First-principles data

When the potassium bismuth oxide KBiO2 in C2/c (gap: HSE06, wavelength: 589, thickness: 500) is calculated with r2SCAN with independent particles and HSE06's gap, where absorption reaches 1 per μm (remark: 0.78 eV above the gap), the photon energy at which absorption reaches 1 per μm is 3.64 eV.
When a (211) slab of intermetallic V6ReGa in Pm-3 is calculated with r²SCAN, the surface energy is 3.0 J/m2.
When the (010) surface of CsGdZnTe3 in Cmcm is calculated with HSE06, as a correction to r2SCAN+rVV10, the ionisation energy by HSE06 is 3.13 eV and the electron affinity by HSE06 is 1.09 eV.
We ran r²SCAN on a (101) slab of ordered Hf1.875Zr0.125CN in P1 and found that its surface energy is 2.7 J/m2.
We ran r2SCANh on calcite-type InBO3 in R-3c and found that its magnetic moment is 0.0 μB/atom.
When In3SbS6 in P21/m is calculated with HSE06, the theoretical band gap is 2.3 eV.
When ZrAl3-type Pd3Tl in I4/mmm is calculated with r²SCAN, the density is 13.15 g/cm³, the energy above competing phases is -30 meV/atom, the cohesive energy is 3.84 eV/atom and the states at Fermi level is 0.20 per eV per atom.
We ran r²SCAN on intermetallic La2IrGa in P21/m and found that its formation energy is -0.7 eV/atom.
When ordered MgSe0.5S0.5 in P-4m2 is calculated with diffusion Monte Carlo on cohesion (with LDA's fixed nodes), the cohesive energy by diffusion Monte Carlo is 3.76 eV per atom.
When a (105) slab of cerium zinc germanide CeZnGe2 in I4/mmm is calculated with RPBE (remark: on (105), next to Ce), the energy of CO2's fragments side by side in RPBE is -1.86 eV.
When a (100) slab of intermetallic MnPd3Cu4 in Im-3m is calculated with r²SCAN, the surface energy is 1.8 J/m2.
When the palladium silicide Pd5Si in C2/m is calculated with r²SCAN, the shear modulus is 47 GPa and the Young's modulus is 129 GPa.
We ran r²SCAN on the barium manganese tin oxide Ba24MnSn7O40 in I-4 and found that its shear modulus is 30 GPa and its Young's modulus is 74 GPa.
When the (001) surface of Sr3B6O11F2 in P21 is calculated with r²SCAN, the surface energy is 0.8 J/m2.
When orthorhombic SrPbO3 in Pnma is calculated with r2SCAN+rVV10, the shear modulus is 58 GPa and the Young's modulus is 151 GPa.
When stannite-type CuZn2GaSe4 is calculated with r2SCAN+rVV10, the surface energy of the lowest termination of (001) is 0.676 J/m².